Q: What does r2SCAN+rVV10 shifted to the HSE06 gap give for Br₆Cs₂LiPu (No. 164)?
A: The energy at which direct absorption first reaches 1 per micrometre is 3.75 eV, the computed energy difference ΔE (absorption onset minus band gap) is 0.22 eV, the energy at which direct absorption first reaches 10 per micrometre is 5.70 eV, the direct absorption coefficient at 589 nm is 0.00 per μm and the ideal solar cell efficiency for a 0.5 μm thick absorber with direct absorption only is 0.2 %.

Task: estimate the r2SCAN shifted to the HSE06 gap result for O₄VY (No. 125).
Answer: energy at which direct absorption first reaches 1 per micrometre 4.10 eV, computed energy difference ΔE (absorption onset minus band gap) 0.34 eV, energy at which direct absorption first reaches 10 per micrometre 4.57 eV, direct absorption coefficient at 589 nm 0.00 per μm and ideal solar cell efficiency for a 0.5 μm thick absorber with direct absorption only 0.0 %

Q: What does r2SCAN shifted to the HSE06 gap give for KGdP₂O₇·2H₂O (No. 14)?
A: The energy at which direct absorption first reaches 1 per micrometre is 6.87 eV, the computed energy difference ΔE (absorption onset minus band gap) is 0.04 eV, the energy at which direct absorption first reaches 10 per micrometre is 8.55 eV, the direct absorption coefficient at 589 nm is 0.00 per μm and the ideal solar cell efficiency for a 0.5 μm thick absorber with direct absorption only is 0.0 %.

Task: estimate the r2SCAN+rVV10 shifted to the HSE06 gap result for C₁₆H₁₀CoN₁₂ (No. 12).
Answer: energy at which direct absorption first reaches 1 per micrometre 4.69 eV, computed energy difference ΔE (absorption onset minus band gap) 0.77 eV, energy at which direct absorption first reaches 10 per micrometre 4.99 eV, direct absorption coefficient at 589 nm 0.00 per μm and ideal solar cell efficiency for a 0.5 μm thick absorber with direct absorption only 0.0 %

Q: What does r2SCAN shifted to the HSE06 gap + SOC give for RbAuI2 (R-3m)?
A: The energy at which direct absorption first reaches 1 per micrometre is 4.37 eV, the computed energy difference ΔE (absorption onset minus band gap) is 0.59 eV, the energy at which direct absorption first reaches 10 per micrometre is 4.73 eV, the direct absorption coefficient at 589 nm is 0.00 per μm and the ideal solar cell efficiency for a 0.5 μm thick absorber with direct absorption only is 0.0 %.

Q: What does r2SCAN shifted to the HSE06 gap give for F₈K₂PuSr (No. 119)?
A: The energy at which direct absorption first reaches 1 per micrometre is 6.05 eV, the computed energy difference ΔE (absorption onset minus band gap) is 2.13 eV, the energy at which direct absorption first reaches 10 per micrometre is 6.14 eV, the direct absorption coefficient at 589 nm is 0.00 per μm and the ideal solar cell efficiency for a 0.5 μm thick absorber with direct absorption only is 0.0 %.

Task: estimate the r2SCAN+rVV10 shifted to the HSE06 gap result for C15H14N2OS (P-1).
Answer: energy at which direct absorption first reaches 1 per micrometre 3.67 eV, computed energy difference ΔE (absorption onset minus band gap) 0.06 eV, energy at which direct absorption first reaches 10 per micrometre 3.87 eV, direct absorption coefficient at 589 nm 0.00 per μm and ideal solar cell efficiency for a 0.5 μm thick absorber with direct absorption only 0.6 %

Q: What does r2SCAN+rVV10 shifted to the HSE06 gap give for C₃H₇ClN₆ (No. 12)?
A: The energy at which direct absorption first reaches 1 per micrometre is 5.42 eV, the computed energy difference ΔE (absorption onset minus band gap) is 0.10 eV, the energy at which direct absorption first reaches 10 per micrometre is 5.61 eV, the direct absorption coefficient at 589 nm is 0.00 per μm and the ideal solar cell efficiency for a 0.5 μm thick absorber with direct absorption only is 0.0 %.

Task: estimate the r2SCAN+rVV10 shifted to the HSE06 gap result for AtGdO (No. 129).
Answer: energy at which direct absorption first reaches 1 per micrometre 3.89 eV, computed energy difference ΔE (absorption onset minus band gap) 0.23 eV, energy at which direct absorption first reaches 10 per micrometre 4.31 eV, direct absorption coefficient at 589 nm 0.00 per μm and ideal solar cell efficiency for a 0.5 μm thick absorber with direct absorption only 0.1 %

Q: What does r2SCAN shifted to the HSE06 gap give for F₁₂Ga₃RbTl₂ (No. 166)?
A: The energy at which direct absorption first reaches 1 per micrometre is 6.47 eV, the computed energy difference ΔE (absorption onset minus band gap) is 0.12 eV, the energy at which direct absorption first reaches 10 per micrometre is 6.58 eV, the direct absorption coefficient at 589 nm is 0.00 per μm and the ideal solar cell efficiency for a 0.5 μm thick absorber with direct absorption only is 0.0 %.

Q: What does r2SCAN shifted to the HSE06 gap give for Ac₃BrO₄ (No. 63)?
A: The energy at which direct absorption first reaches 1 per micrometre is 5.05 eV, the computed energy difference ΔE (absorption onset minus band gap) is 0.77 eV, the energy at which direct absorption first reaches 10 per micrometre is 6.14 eV, the direct absorption coefficient at 589 nm is 0.00 per μm and the ideal solar cell efficiency for a 0.5 μm thick absorber with direct absorption only is 0.0 %.

Task: estimate the r2SCAN shifted to the HSE06 gap result for Na2LiTlF6 (P21/c).
Answer: energy at which direct absorption first reaches 1 per micrometre 5.95 eV, computed energy difference ΔE (absorption onset minus band gap) 0.46 eV, energy at which direct absorption first reaches 10 per micrometre 6.19 eV, direct absorption coefficient at 589 nm 0.00 per μm and ideal solar cell efficiency for a 0.5 μm thick absorber with direct absorption only 0.0 %